Simulation summary

r2SCAN on HSE06 geometries run on diamond cubic Si (Fd-3m), Au on Si's site next to interstitial H, charge -1, spin 1/2, about C1 symmetry, nucleus: Au with 1 H at 1.62 Å and 4 Si at 2.39 to 2.45 Å, part of the defect, 2.45 Å from the atom with the most spin finished: ∫(ρ↑ − ρ↓) dV over the atom's Voronoi cell = 0.155 electrons